r2SCAN run on Hf2N3Y in P-3m1 finished: DOS near EF (about ±0.2 eV) = 0.239 states/eV per atom
HISS run on Ba3MgO in Pm-3m finished: DOS near EF (about ±0.2 eV) = 0.763 states/eV per atom
WC run on V2PtGa in P4/mmm finished: DOS near EF (about ±0.2 eV) = 1.028 states/eV per atom, mean Fermi speed = 3.153 10⁵ m/s
HSE06 run on GeSi2VZr2 in Cmmm finished: DOS near EF (about ±0.2 eV) = 0.367 states/eV per atom, DOS spin polarization near EF = 3.88 %, maximum atom-resolved spin moment = 0.924 μ_B